DFT results

AM05 run on CoPt3Ni2Si3 in No. 119 finished: magnetic moment = 0.03 μ_B/atom
rev-vdW-DF2 run on SnReSe4 in No. 164 finished: magnetic moment = 0.15 μ_B/atom